Simulation summary

compound; symmetry; system; method; calculated least direct gap [eV]; lab value
chalcopyrite CuInS2; I-42d; on the r2SCAN structure; DD-RSH-CAM with spin-orbit coupling; 1.63; band gap = 1.43 eV (chalcopyrite)